Formula & Symmetry & Functional & Volume-normalised absorption cross-section of a small spherical particle in water over 400–700 nm [μm²/μm³] & Volume-normalised absorption cross-section of a small spherical particle in water over 700–1350 nm [μm²/μm³] \\
\hline
orthorhombic Ni$_{3}$Cu intermetallic & Pmm2 & r2SCAN meta-GGA & 17 & 3.7 \\